First-principles data

Q: What does RPBE on r2SCAN geometries give for Hf in solid solution in hexagonal TiB₂ [P6/mmm, hexagonal] (rich limits from the elemental reference phases or the onset of spontaneous vacancy formation, neglecting secondary compound phases) (remark: the same calculation in r2SCAN missed its lab check; may not be converged with the cell's size; this route is in doubt)?
A: The equilibrium activation energy of diffusion by Ti vacancies, from its most stable site (Ti-rich) is 11.22 eV and the equilibrium activation energy of diffusion by Ti vacancies, from its most stable site (B-rich) is 8.11 eV.